{"formula": "cubic NiSi2", "sg": "Fm-3m", "case": "C_i diffusion, highest-energy TS for 3D migration, C coordination: 2 Si + 2 Ni", "xc": "r²SCAN", "remark": "rough, from a coarse k-mesh", "relaxation volume [Å³]": 10.0}
{"formula": "3C-SiC", "case": "phosphorus–vacancy defect pair (P_Si–V_Si), 3C polytype, charge 0, spin 3/2, about Cs symmetry, nucleus: P with 4 C at 1.75 to 1.84 Å, part of the defect, 4.91 Å from the atom with the most spin", "xc": "PBEsol on HSE06 geometries", "remark": "the isotropic part lacks core polarization; in a test radical the isotropic part was over 25% off the all-electron value", "isotropic ³¹P hyperfine coupling a [MHz]": -11.6, "axial ³¹P hyperfine coupling b (A∥ = a + 2b) [MHz]": -0.18}
{"formula": "diamond cubic Si", "sg": "Fd-3m", "case": "germanium–platinum defect pair (Ge_Si–Pt_Si), spin magnetic moments of 1 and 0 μB in charge states +1 and 0, respectively", "xc": "r²SCAN", "remark": "the spin is unsure; the pair isn't bound at some charges; the carrier changes its orbital on the way; such barriers missed their lab check, and real ones can be far lower", "Marcus capture barrier (hole capture at charge 0) [eV]": 0.03}
{"formula": "interface-adjacent O vacancy for o-HfO2(100) on a-SiO2", "case": "depth 0.4 Å in o-HfO2 (from interface 2), 2-fold Hf-coordinated site", "xc": "r²SCAN", "remark": "one site in one model; a metastable level in HSE06; the same calculation in HSE06 missed its lab check", "transition level above valence band of orthorhombic HfO2 (+2/+1) [eV]": 3.85, "transition level above valence band of orthorhombic HfO2 (+1/0) [eV]": 3.83, "transition level above valence band of orthorhombic HfO2 (0/-1) [eV]": 4.55, "transition level above valence band of orthorhombic HfO2 (-1/-2) [eV]": 4.36}
{"formula": "amorphous oxide with a metal composition of In:Ga:Zn = 3:2:1", "case": "O atom (bonded to 3 In and 1 Ga; to 2 In and 1 Ga without the defect; 3.45 Å from the defect) at interstitial H (charge -1; as a hydroxyl; nearest metals Zn at 2.2 Å, Zn at 2.4 Å, Zn at 2.5 Å, In at 3.0 Å and In at 3.1 Å)", "xc": "r²SCAN", "remark": "not checked against measurements; a learned potential made the glass; the structure isn't a minimum in HSE06; it may ionize in a larger cell; metals trap two of the electrons, and in HSE06 such forms are almost never as stable as charge +1; without the cell's charged background, about 0.2 eV higher per unit of positive charge; with the core hole its sign may differ", "initial-state O 1s binding-energy shift (relative to its element's mean in the defect-free film) [eV]": 0.03, "initial-state O 1s binding-energy shift (relative to the same atom without the defect) [eV]": -0.07}
{"formula": "amorphous HfO2 with 6.7 F atoms/nm²", "case": "surface Hf atom (bonded to 4 O and 2 F, and to F of the adsorbate; 3.4 Å below the adsorbate-free surface's top heavy atom) beside intact adsorbed WF6, 0.84 nm⁻² coverage", "xc": "r²SCAN ΔSCF on r²SCAN+rVV10 geometries", "remark": "its lab check passed, but had no case like this; one small patch, and a learned potential made the glass; the surface is metastable, as it has a lower form; its calibration, in a metal, may not carry over; a bond of the surface opens; less sure for a transition metal in a compound", "core-level Hf 4f7/2 binding energy (from the vacuum level of the adsorbate-free surface, calibrated to one measured line) [eV]": 22.79}
{"formula": "first-order saddle point on the gas-phase protolysis pathway from TaHBr4 + H2 to TaH2Br3 + HBr", "case": "singlet pathway", "xc": "ωB97X-D3(BJ)", "H-Br distance (forming bond) [Å]": 1.47, "H-Br Mayer bond order (forming bond)": 0.81}
{"formula": "clean amorphous InGaZnO4 surface", "case": "band of the rock of CH3 bonded to Al (the lower in wavenumber of 2 such; one mode per cell) at the reacting site after the step AlMe2* → AlMe* + Me* (earlier: AlMe3 monomer dissociates at its bond to Me), 1.2 nm² supercell", "xc": "GGA-PBEsol", "remark": "not checked against measurements; one small patch, and a learned potential made the glass; the product may have lower forms", "infrared intensity (per cell, field normal to the surface) [km/mol]": 7.4}
{"formula": "the gas-phase oxidative addition Rh(hfac)(CO)2 + SiH2Cl2 → Rh(SiH2Cl)(hfac)Cl(CO)2", "case": "hfac: hexafluoroacetylacetonate", "xc": "ωB97X-D3(BJ)", "activation entropy at 298 K and 1 bar (from separated reactants, singlet path) [J/(mol K)]": -179.8, "zero-point contribution to the activation enthalpy (from separated reactants, singlet path) [kJ/mol]": 1.2}
{"formula": "Fe_Ga near the Al2O3/GaN(0001) interface", "case": "Ga-face GaN(0001)/Al2O3, interface no. 1, 3.4 Å on the GaN side", "xc": "r²SCAN", "remark": "one site in one model; one charge is only metastable", "transition level above valence band of GaN (0/-1) [eV]": 2.43}
{"formula": "Al3Sc", "sg": "Pm-3m", "case": "randomly placed Ni atoms on Al sites, 12.0 per 100 lattice sites, or 16% of the Al sites, atoms at rest, averaged over directions", "xc": "LDA + Kubo-Greenwood on PBEsol geometries", "residual resistivity [μΩ cm]": 88.8, "residual resistivity per defect concentration [μΩ cm per % of sites]": 7.4}
{"formula": "hydroxylated wurtzite ZnO(0001) with 5.6×10¹⁴ cm⁻² bridging OH groups", "case": "reaction O-Ga(NMe2)2* + H2O → O-Ga(NMe2)(OH)* + HNMe2 (co-reactant's ligand exchange; following O-H* + Ga(NMe2)3 → O-Ga(NMe2)2* + HNMe2; the grafted Ga is bonded to one O and one OH of the surface), surface cell area 1.08 nm²", "xc": "rev-vdW-DF2//r²SCAN+rVV10", "remark": "r2SCAN+rVV10 missed its lab check on barriers; a higher saddle may lie on the way; a lower path may exist; the barrier may be largely the molecule's release from another site; the polar slab has an unscreened field", "activation barrier (from the adsorbed state) [eV]": 1.16, "transition-state energy (relative to the separated reactants) [eV]": -0.05, "reverse barrier (from the adsorbed products) [eV]": 0.49}
{"formula": "an O vacancy with added H near the interface of SiO2 on the polar faces of GaN", "case": "1.4 Å into the amorphous SiO2 from interface 2, the N face, (000-1), of GaN against SiO2", "xc": "HSE", "remark": "one site in one model; one charge is only metastable; the passivant doesn't stay bonded at the defect; its depth differs with its charge; this method missed its lab check", "transition level above valence band of GaN (+1/-1) [eV]": 3.66}
{"formula": "oxygen vacancy near the a-Al2O3/β-Ga2O3(-201) interface", "case": "0.7 Å from interface 2 on the amorphous Al2O3 side", "xc": "HSE", "remark": "one site in one model; shallow levels aren't counted; a lower structure may be missing", "stable charge with the Fermi level at the VBM of β-Ga2O3 [e]": 2, "stable charge with the Fermi level at the CBM of β-Ga2O3 [e]": 0.00}
{"formula": "hydroxylated α-cristobalite SiO2(101) (single silanols, 4.9 OH/nm²)", "case": "band of the Si-O stretch of O bonded to Hf and Si (mixed with the Hf-O stretch of O bonded to Hf and Si; one mode per cell) at the reacting site after the step Hf-O-H* + TiCl4 → Hf-O-TiCl3* + HCl (earlier: HfCl4 binds at O-H and loses Cl as HCl, then H2O replaces the grafted group's Cl with OH, releasing HCl (three times)), 1.6 nm² supercell", "xc": "rev-vdW-DF2", "remark": "not checked against measurements; the product may have lower forms", "infrared intensity (per cell, field normal to the surface) [km/mol]": 300}
{"formula": "cubic OsSi", "sg": "Pm-3m", "case": "freestanding (111) thin film (t = 0.42 nm), 5 atomic planes, top and bottom surfaces terminated by silicon", "xc": "PBEsol on rescaled r²SCAN geometries", "remark": "this method missed its lab check on elements' work functions", "work function [eV]": 5.30}